DFT results

Crystal	Symmetry	System	Method	Volume [Å³/atom]
monoclinic RuNiGeSi	P2₁/m	+1.5% biaxial strain in the (010) plane	GGA-PBEsol	13.6